With HISS, we obtain for Ti<sub>6</sub>PdSb (Pm-3, #200) a theoretical band gap of 0.00 eV.
With HSE, we obtain for the L12 TaIr<sub>3</sub>(311) surface (Pm-3m, #221) (3.5 Å film) a theoretical band gap of 0.00 eV.